When the neutral C interstitial (C_i) in AuCrS2 (R-3m, #166) (supercell size: 32 atoms) is calculated with DFT-r2SCAN, the net spin magnetisation per cell is 2 μB and the maximum local spin moment is 2.962 μB.